{"formula": "zircon-type HfSiO4", "case": "B–F complex (B_Si–F_O), energetically preferred configuration in each charge state", "xc": "HSE06", "remark": "the pair may not be bound; not checked against measurements", "(0/-2) level relative to the valence band maximum [eV]": 6.50, "pressure dependence of the (0/-2) level above EV, d(ET − EV)/dP [meV/GPa]": 14, "shift per unit pressure of the (0/-2) trap depth measured from the conduction band edge, EC − ET [meV/GPa]": 10}
{"formula": "4H-SiC", "case": "vacancy–F complex (V_Si–F_i), energetically preferred configuration in each charge state", "xc": "r²SCAN", "remark": "the spin is unsure; its two charges lie on unlike sites or axes; not checked against measurements", "(-1/-2) level relative to the valence band maximum [eV]": 2.25, "pressure dependence of the (-1/-2) level above EV, d(ET − EV)/dP [meV/GPa]": 11, "shift per unit pressure of the (-1/-2) trap depth measured from the conduction band edge, EC − ET [meV/GPa]": -8}
{"formula": "rutile TiO2", "sg": "P4_2/mnm, #136", "case": "interstitial Mo (Mo_i)", "xc": "HSE06", "remark": "a lower state may be missing; less sure for a partly filled d or f shell; a charge may not be stable; the host's gap is unsure; this method missed its lab check", "(+3/+2) level relative to the valence band maximum [eV]": 2.80, "(+3/+2) level's depth below the conduction band minimum [eV]": 0.62, "(+2/+1) level relative to the valence band maximum [eV]": 2.98, "(+2/+1) level's depth below the conduction band minimum [eV]": 0.44, "(+1/0) level relative to the valence band maximum [eV]": 3.07, "(+1/0) level's depth below the conduction band minimum [eV]": 0.35}
{"formula": "gallium adatom on a free-standing trigonal-prismatic (2H) MoS2 monolayer", "xc": "dielectric-dependent range-separated hybrid r2SCAN", "remark": "depends on the cell's size; such values missed their lab check", "(+1/0) level relative to the valence band maximum [eV]": 1.98, "(+1/0) level's depth below the conduction band minimum [eV]": 0.78, "(+1/0) charge transition level relative to the vacuum level [eV]": -4.68}